Simulation summary

Q: What does r2SCAN give for glassy Si0.9Ca0.1O1.5N0.27 (remark: a learned potential made the glass)?
A: The static k value is 5.66.

Task: estimate the r2SCAN result for glassy Si0.75Zr0.25O1.33N0.44 (remark: a learned potential made the glass).
Answer: static k value 7.61